Calculated properties

When Cu thermal ALD on Cu(111) with alternating [Cu(iPr-amd)]2 and (CH3)2NNH2 pulses, [Cu(iPr-amd)]2 first (doses: 10 Pa for 2 s then 100 Pa for 10 s, with 5 s purges, iPr-amd: N,N'-diisopropylacetamidinate) is calculated with a mean-field microkinetic model on r2SCAN+rVV10//rev-vdW-DF2 (worse than guessing on published processes) (remark: this model missed its lab check; the precursor already loosens a ligand as it lands; the model has no sink for the precursor's carbon, so any that stays limits growth; unlimited, CVD-like growth from an endless supply of gas, with solid C favoured), the net Cu growth per cycle at 300 °C is 63000 atoms/nm² and the net Cu growth per cycle at 400 °C is 200000 atoms/nm².